Computed values

A surface N atom (bonded to 3 H and Al; donating an H bond to N, donating an H bond to O; 0.1 Å above the adsorbate-free surface's top heavy atom) beside reacted acetic acid (split into C2H3O2 (with no bond to the surface) and H (on N)) on AlN(10-10) with one NH2 on each surface Al atom and one H on each surface N atom (surface coverage 1.08 nm⁻²) was studied in HSE06 ΔSCF on r²SCAN+rVV10 geometries (remark: its lab check passed, but had no case like this; other products may be lower), where its BE(N 1s) relative to E_vac of the surface prior to adsorption (single-line experimental calibration) equals 403.92 eV and its XPS chemical shift of N 1s from the substrate component equals 2.98 eV.
A surface N atom (bonded to 2 Si, and to C of the adsorbate; 0.3 Å below the adsorbate-free surface's top heavy atom) beside intact adsorbed C2H4 on bare β-Si3N4(0001) (coverage 0.67 per nm²) was studied in HSE06 ΔSCF on r²SCAN+rVV10 geometries (remark: its lab check passed, but had no case like this; the surface is metastable, as it has a lower form), where its BE(N 1s) relative to E_vac of the surface prior to adsorption (single-line experimental calibration) equals 404.11 eV and its XPS chemical shift of N 1s from the substrate component equals 1.45 eV.
An N atom (bonded to 2 C and Zr, and to Hf of the surface; N-C 1.46 to 1.47 Å, N-Zr 2.30 Å, N-surface Hf 2.30 Å) of intact adsorbed ZrCp(NMe2)3 on bare monoclinic HfO2(-111) (coverage 0.76 per nm²) was studied in PBEsol ΔSCF on r²SCAN+rVV10 geometries (remark: its lab check passed, but had no case like this), where its BE(N 1s) relative to E_vac of the surface prior to adsorption (single-line experimental calibration) equals 403.07 eV.
A surface N atom (bonded to 3 Ti, and to Zr of the adsorbate; level with the adsorbate-free surface's top heavy atom) beside the adsorbed product of the step N-H* + Zr(NMe2)4 → N-Zr(NMe2)3* + HNMe2 on TiN(111), with a full layer of NH in the places of the next N (coverage 1.08 per nm²) was studied in PBEsol ΔSCF on r²SCAN+rVV10 geometries (remark: its lab check passed, but had no case like this; an idealized termination; the product may have lower forms), where its E_B(N 1s) (E_F = 0, calibrated to one experimental line) equals 396.11 eV and its XPS chemical shift of N 1s from the substrate component equals -1.33 eV.